e + WF<sub>5</sub>(NH<sub>2</sub>) → F + WF<sub>4</sub>(NH<sub>2</sub>)+ + 2e (dissociative ionization, gas phase) by ωB97M-V//ωB97X-D3(BJ) (remark: not checked against measurements) → reaction threshold energy from thermochemistry at 0 K 12.86 eV